α-cristobalite SiO2(101) with 4.9 single silanols per nm², band of the O-H stretch of weakly hydrogen-bonded OH bonded to Si (one mode per cell) at the reacting site after the step O-HfCl3* + MeNH2 → O-HfCl2(NHMe)* + HCl (earlier: HfCl4 binds at O-H and loses Cl as HCl), 1.6 nm² cell / PBEsol (remark: not checked against measurements; another conformer than in r2SCAN+rVV10; the product may have lower forms) / infrared intensity per cell for polarization perpendicular to the surface: 73 km/mol